Calculated properties

Within r²SCAN, NTc₃ (space group P6₃/mmc) is found to have a magnetic moment of 0.00 μB/atom.

BiInO₂ (space group R3̄m) was studied in r2SCAN+rVV10, where its magnetic moment equals 0.00 μB/atom.

La₅O₁₂V₂ (space group C2) was studied in Boltzmann equation in r2SCAN+U, where its relative contribution of phonon coherences to the lattice thermal conductivity at 300 K (BTE, r2SCAN+U) equals 21.62 % and its r2SCAN+U average phonon linewidth-to-frequency ratio at 300 K equals 4.6 %.

Within r²SCAN, LaPt₂Sr₇ (space group Cmmm) is found to have a mean interband contribution to Im ε between 800 and 2500 nm of 28.6, an average 700–1350 nm optical absorption per particle volume for a small spherical nanoparticle in water of 7.0 μm² per μm³ and an average 400–700 nm optical absorption per particle volume for a small spherical nanoparticle in water of 56.0 μm² per μm³.

BiFe₂O₆Sb (space group R3) was studied in r2SCAN+U, where its calculated min. direct gap equals 2.53 eV and its calculated Eg^SOC equals 2.40 eV.

O₄TeZn (space group Cmmm) was studied in r²SCAN, where its V/N equals 11.3 Å³ per atom.

The (210) surface of Mo6IrGe (space group Pm-3) was studied in r²SCAN, where its E_surf equals 2.90 J/m^2.

The (101) face of BBeTa (space group C2/m) was studied in r²SCAN, where its vacuum work function equals 4.76 eV.